Computed values

SevenNet-0 (machine-learned potential) predicts that NiZnAl (P4₂/mmc) has a lowest Γ-point phonon frequency excluding acoustic modes (imaginary reported as negative) of 56.69 cm⁻¹.
DFT-PBEsol predicts that Hf3VP4 (P3m1) has a density of electronic states g(E) within roughly 0.2 eV on either side of the Fermi level of 0.568 states/eV per atom and a DOS spin polarization near EF of 15.51 %.
DFT (r2SCAN) gives K3MgCoBiO6 (C2) a mean atomic volume of 13.6 Å³/atom.
DFT-PBEsol predicts that MgCuInTe3 (Cm) has a Debye temperature derived from elastic moduli of 188.8 K.
DFT-PBEsol gives WRuCoNi (Pmmm) ((001)-plane biaxial strain: +1%) (remark: without LO-TO splitting) a highest optical phonon frequency at Γ of 265 cm⁻¹.
DFT-PBEsol gives Hf₃VC₂N₂ (P4mm) a density of electronic states g(E) within roughly 0.2 eV on either side of the Fermi level of 0.435 states/eV per atom, a Voigt–Reuss–Hill shear modulus of 180.1 GPa, an isotropic Young's modulus in the Voigt–Reuss–Hill (VRH) scheme of 437.9 GPa, an elastic stiffness constant C11 of 484.1 GPa, an elastic stiffness constant C12 of 176.4 GPa and an elastic stiffness constant C13 of 105.2 GPa.
MS1 predicts that AlBP₂ (P3m1) ([11̄00] axis strained uniaxially by +0.5%) has a strain energy of 0.229 meV/atom and a uniaxial normal stress (compression negative) of 0.970 GPa.
DFT (r2SCAN) predicts that TiVCSi (Pmm2) has a cell parameter a of 2.894 angstrom, a unit-cell parameter b of 5.542 angstrom, a cell length c of 6.306 angstrom, a mass density of 4.560 g/cc and an average distance from each atom to its closest neighbor of 2.168 angstrom.
DFT-PBEsol predicts that Cd₂Hg₃S₃Se₂ (Imm2) ((001)-plane biaxial strain: +2.4%) (remark: without LO-TO splitting) has a highest optical phonon frequency at Γ of 258 cm⁻¹.
DFT (LDA) gives MgSO₄ (Pmn2₁) a ΔE (vs. Cmcm phase) of 26.99 meV/atom.
PBEsol+SOC gives ZrVBr₆ (P3̄1m) (external pressure of 1.5 GPa) a net magnetization of 0.00 μ_B/atom.
DFT (LDA) predicts that VRh (Pm3̄m) (with the lattice vectors of VCo) has a density of electronic states g(E) within roughly 0.2 eV on either side of the Fermi level of 1.878 states/eV per atom, a ⟨vF⟩ of 3.109 10⁵ m/s, a DOS spin polarization near EF of 7.89 % and a maximum spin magnetic moment on a single atom of 0.594 μB.
DFT-PBEsol gives CuAlGe (F4̄3m) a mean atomic volume of 16.5 Å³/atom.
hybrid DFT (HSE06) gives AgAsSe (P3̄m1) a calculated energy band gap of 0.00 eV.
DFT (LDA) predicts that Cu₂C₄N₂H₄IBr (P1) (remark: doubtful: it includes the strain energy of another functional's geometry) has an energy relative to the composition-weighted average of CuC₂NH₂Br and CuC₂NH₂I in their P1̄ forms of 3.876 meV/atom.
HSEsol gives InAl₃P₃As (Pmm2) a calculated energy band gap of 1.97 eV.